DFT results

HSE06 ΔSCF on r²SCAN+rVV10 geometries gives a C atom (bonded to 3 H and C; one of 2 alike) of intact adsorbed HNEt2 on hydroxylated monoclinic HfO2(-111) surface (2.3 terminal OH/nm², 2.3 bridging OH/nm²) (coverage 0.76 per nm²) (remark: its lab check passed, but had no case like this) a BE(C 1s) relative to E_vac of the surface prior to adsorption (single-line experimental calibration) of 289.70 eV.
r²SCAN ΔSCF on r²SCAN+rVV10 geometries gives a C atom (bonded to 2 H and 2 C; C-C 1.51 to 1.52 Å) of intact adsorbed (benzene)(1,3-cyclohexadiene)ruthenium on dried amorphous SiO2 surface with strained, exposed Si and a free OH density of 1.4 nm⁻² (coverage 0.69 per nm²) (remark: its lab check passed, but had no case like this; one small patch, and a learned potential made the glass; the surface is metastable, as it has a lower form) a BE(C 1s) relative to E_vac of the surface prior to adsorption (single-line experimental calibration) of 291.35 eV.